Calculated properties

With r²SCAN+rVV10, we obtain for a film of TmIn3(111) [Pm-3m] on InGaN2(010) [Pmc2_1] [wurtzite (10-10)] (remark: this method failed a lab check: work of separation) a W_sep of 2.28 J m-2. With r²SCAN+rVV10, we obtain for P-3m1 CaMg2As2(0001) on R-3 MnTiO3(0001) a W_sep of 1.36 J m-2, a minimum atom–atom distance between film and substrate of 2.00 Å and an interfacial dipole shift of 0.97 eV.